Simulation summary

sodium lanthanum tin oxide NaLaSn$_{2}$O$_{6}$ (space group Fm$\bar{3}$m, No. 225)
functional: PBE
lowest zone-centre optic mode frequency (negative when imaginary): -239.4 cm^-1

ordered Si$_{0.5}$Ge$_{0.5}$ (space group P2$_{1}$/m, No. 11), +2% equibiaxial strain in (001)
functional: LDA
lowest zone-centre optic mode frequency (negative when imaginary): 86.85 cm^-1

sodium bismuth sulfide NaBiS$_{2}$ (space group P4/mmm, No. 123)
functional: PET-OMat-S (machine-learned potential)
lowest zone-centre optic mode frequency (negative when imaginary): -189.9 cm^-1

WMoS4, sheet
functional: GFN1-xTB (tight binding)
lowest zone-centre optic mode frequency (negative when imaginary): 116.2 cm^-1

HfY$_{2}$SiO$_{7}$ (space group Cm, No. 8)
functional: MACE-MPA-0 (machine-learned potential)
lowest zone-centre optic mode frequency (negative when imaginary): 89.54 cm^-1

HfGeSi$_{2}$O$_{8}$ (space group I$\bar{4}$m2, No. 119)
functional: PBEsol
lowest zone-centre optic mode frequency (negative when imaginary): -68.65 cm^-1
ε$_{∞}$ (isotropic average): 4.377

bismuth scandium oxide BiScO$_{3}$ (space group P4mm, No. 99), under 5 GPa
functional: PBEsol
lowest zone-centre optic mode frequency (negative when imaginary): -104.4 cm^-1
ε$_{∞}$ (isotropic average): 6.331
long-wavelength refractive index n$_{∞}$ averaged over polarisation directions: 2.516
birefringence n$_{∥}$ − n$_{⊥}$ relative to the optic axis: -0.261

Au-Bi-In compound AuBiIn (space group F$\bar{4}$3m, No. 216)
functional: PBEsol
lowest zone-centre optic mode frequency (negative when imaginary): 88.35 cm^-1